Calculations on C at the 22° (10 -9 -1 7)/(5 -11 6 7) asymmetric GB in hcp Ru (lowest-energy configuration found, 3.37 solute atoms/nm²) with PBEsol (remark: not checked against measurements) yield an average segregation energy per solute atom (reference: most stable site in bulk Ru, negative if bound) of -1.67 eV.